DFT results

hydroxylated α-cristobalite SiO$_2$(101) (single silanols, 4.9 OH/nm²), loss peak (mostly the symmetric C-H stretch of CH3 bonded to Si) in the infrared difference spectrum (after less before, reacting groups only, field normal to the surface, 20 cm-1 line width) of the step O-SiMe3* + MoO2Cl2 → O-MoO2Cl* + SiMe3Cl (earlier: SiMe3(NMe2) binds at O-H and loses NMe2 as HNMe2), lateral cell size 1.6 nm²
functional: r²SCAN+rVV10
remark: such values missed their lab check in r2SCAN+rVV10; the product may have lower forms
harmonic wavenumber: 3010 cm⁻¹

(OH + H)/Si(100)-(2×1) with one pair on every dimer and all pairs oriented alike along the row, band of the bend of OH bonded to Si (one mode per cell) at the reacting site after the step O-H* + Hf(NEtMe)4 → O-Hf(NEtMe)3* + HNEtMe, lateral cell size 1.2 nm²
functional: rev-vdW-DF2
remark: the product may have lower forms
harmonic wavenumber: 1059 cm⁻¹

β-Si$_3$N$_4$(0001) with surface densities of 6.0 nm⁻² for NH$_2$ and 6.0 nm⁻² for NH, band of the rock of CH3 bonded to Si (the lower in wavenumber of 2 such; one mode per cell) at the reacting site after the step N-H* + SiMe3(NMe2) → N-SiMe2(NMe2)* + CH4, lateral cell size 1.5 nm²
functional: DFT-PBEsol
remark: such values missed their lab check in r2SCAN+rVV10; the product may have lower forms
harmonic wavenumber: 719 cm⁻¹